Computed values

* Y5RuCu4, (110) film, about 7 Å thick, with Ag for the outermost Cu: HSE theoretical VBM–CBM gap 0.00 eV